First-principles data

r2SCAN+rVV10 predicts that Pt(MeCp)Me3 adsorbed on chlorinated monoclinic HfO2(-111), with 2.3 terminal Cl and 6.9 bridging Cl per nm² (coverage 0.76 per nm², intact) has a shortest adsorbate-surface H(ads)···Cl(surf) contact (non-bonded) of 2.87 Å and a largest Pt-C bond length change, adsorbed minus free molecule of -0.015 Å.
HSE06 on r2SCAN geometries predicts that an O vacancy holding one H (charge 0; with one electron trapped on metals) in Ga-Zn-O in the amorphous phase (Ga:Zn at. ratio 5:1) (remark: not checked against measurements; a learned potential made the glass; such forms are almost never the stable ones; some sites may ionize in a larger cell; some sites aren't minima in HSE06) has a standard deviation of the full EPR spectrum due to In, Ga and H hyperfine coupling, averaged over 21 sites of 96.3 mT, a smallest overall electron spin resonance rms line width due to In, Ga and H hyperfine structure among 21 sites of 44.5 mT, a highest root-mean-square width of the overall ESR hyperfine envelope from In, Ga and H nuclei among 21 sites of 195.3 mT and a 1σ scatter over 21 sites in the square root of the second central moment of the full ESR spectrum from In, Ga and H hyperfine splittings of 44.7 mT.
rev-vdW-DF2//r2SCAN+rVV10 predicts that HfCp2Me2 adsorbed on dried amorphous SiO2, with strained, exposed Si and 1.4 free OH per nm² (molecularly adsorbed at 0.69 per nm²) (remark: the same calculation in r2SCAN+rVV10 missed its lab check; one small patch, and a learned potential made the glass; the surface is metastable, as it has a lower form; at best metastable, as a reacted form is lower in r2SCAN+rVV10) has an adsorption energy E_ads (negative = exothermic) of -1.20 eV.
r2SCAN-D4//ωB97X-D3(BJ) gives the gas-phase dissociative ionization e⁻ + W(CO)5(CNMe) → W(CO)5 + CNMe⁺ + 2 e⁻ (CNMe: methyl isocyanide) (remark: not checked against measurements) a 0 K thermochemical threshold energy of 13.33 eV.
HSE06 (relaxed in HSE06) gives interstitial O in amorphous In-Zn oxide (In:Zn = 5:1) (at a site where it rests at charge 0 as a peroxide ion, with O bonded to In at 2.11 Å, In at 2.17 Å, and O bonded to In at 2.12 Å, In at 2.16 Å) (remark: a learned potential made the glass; not checked against measurements, and a related check on crystals missed; one site in one model; includes a lasting rearrangement of the glass; a lower form of another sort isn't counted) a (-/0) CTL below the CBM of -0.39 eV, a (2-/-) CTL below the CBM of 1.29 eV, a (-/0) CTL above the VBM of 2.51 eV and a (2-/-) CTL above the VBM of 0.83 eV.
r²SCAN predicts that an O atom (bonded to 3 Ga; 2.07 Å from the defect) at an O vacancy (charge +2; the missing O was bonded to 1 In and 2 Ga; nearest metals Ga at 1.8 Å, In at 2.3 Å, Ga at 2.7 Å, Ga at 2.8 Å and In at 3.2 Å) in In-Ga-O in the amorphous phase (In:Ga at. ratio 1:1) (remark: not checked against measurements; a learned potential made the glass; includes a lasting rearrangement of the glass; without the cell's charged background, about 0.2 eV higher per unit of positive charge; with the core hole its sign may differ) has an O 1s binding energy shift without final-state effects, relative to the O average in the defect-free film of 0.19 eV and an initial-state contribution to the O 1s binding energy shift, referenced to the same atom with no defect present of 0.43 eV.
PBE0-D3(BJ)//ωB97X-D3(BJ) gives the gas-phase dissociative ionization e⁻ + SiMe2(NCO) → SiMe2 + NCO⁺ + 2 e⁻ (remark: not checked against measurements) a 0 K thermochemical threshold energy of 15.98 eV.
rev-vdW-DF2 predicts that the TiF₄ adsorbate on (021)-oriented C49 TiSi₂ terminated by its Si plane (lattice constants a < c < b) has a ZPE change on adsorption of 0.01 eV, a q_Bader(ads) of -0.16 e, an adsorption-induced work function change at a coverage of one adsorbate per 1.36 nm² of 0.35 eV and a harmonic ν_max of the adsorbate of 741 cm⁻¹.
PBE0-D3(BJ) gives gaseous Hf(MeCp)Me3 a shortest centre–ligand Hf–C bond length of 2.216 Å, an upper end of the range of central Hf to ligand C distances of 2.519 Å, an intrinsic atomic orbital charge on the central Hf of 1.47 e and a net Bader charge on the Hf center of 2.27 e.
LDA on r2SCAN+rVV10 geometries predicts that a short-circuited TiN(111)/Al₀.₆₇Sc₀.₃₃N(0001)/TiN(111) capacitor with a wurtzite film and Ti-terminated electrodes (idealized single-domain stack with sharp interfaces, film of 8 cation planes with minority cations ordered in zigzag chains, its in-plane lattice imposed on TiN (NaCl prototype)) (remark: the same calculation in r2SCAN+rVV10 missed its lab check; the electrode is strained by up to 5.6%; includes any change in the interface's bonding) has a change in electron Schottky barrier height on polarization reversal (P away from minus toward the electrode) of -0.92 eV.
r2SCAN-D4//ωB97X-D3(BJ) predicts that gaseous HfCp(OH)3 (name: (cyclopentadienyl)trihydroxohafnium) (remark: not checked against measurements; the ion is at best metastable) has an electron affinity (adiabatic) of -0.66 eV and a first VDE of the corresponding monoanion of 1.15 eV.
GGA-PBEsol gives Ti substituting for Ru at the metastable form of the coincidence interface of RuAl(110) with O-terminated α-quartz SiO2(0001) (areal solute density 1/1.26 nm⁻², commensurate 10:6 surface cells, θ = 0°, ε(SiO₂) = 1.1%, -1%) (remark: the same calculation in r2SCAN missed its lab check; an idealized interface, with no sites tried inside the SiO2; the partner has distorted; the clean interface may be only metastable; the interface was relaxed in a higher electronic state; the conductor would break within itself first; the fracture surfaces are metastable; the bare oxygen-rich face may have a lower form) an effect of solute on work of separation, per solute atom, Rice-Wang (positive = cohesion-enhancing, negative = embrittling), RuAl-side fracture surface carrying the solute of 1.07 eV.
scalar-relativistic r2SCAN predicts that an isolated pair of neutral F and Ne atoms (lowest electronic state found, relative to the separate atoms) (remark: not checked against measurements) has an interaction potential at an internuclear distance of 2.2 Å of 0.012 eV and an interaction potential at an internuclear distance of 2.4 Å of -0.015 eV.
a collision-limit estimate on CCSD(T)//PBE0-D3(BJ) predicts that the gas-phase reaction TeMeCl → TeCl + Me (remark: not checked against measurements; spin-orbit coupling is treated only roughly) has a log10 of an upper bound on the high-pressure rate constant in s⁻¹ at 200 °C of -7.3, a log10 of an upper bound on the high-pressure rate constant in s⁻¹ at 300 °C of -3.1 and a log10 of an upper bound on the high-pressure rate constant in s⁻¹ at 400 °C of -0.1.
GGA-PBEsol predicts that half-Heusler MgNiSb (r2SCAN-relaxed structure) has a Sharvin conductance per unit area through the (001) plane of 0.719 ×10¹⁵ S/m², a Sharvin conductance per unit area through the (110) plane of 0.703 ×10¹⁵ S/m² and a Sharvin conductance per unit area through the (111) plane of 0.741 ×10¹⁵ S/m².
ωB97M-V//ωB97X-D3(BJ) predicts that gaseous CrCl4 (name: chromium tetrachloride) has a Cr(3d) character of the hole left by vertical ionisation of 51 %, a Cl(3p) character of the hole left by vertical ionisation of 45 % and a root-mean-square (RMS) radius of the orbital from which the electron is removed in vertical ionization of 1.6 Å.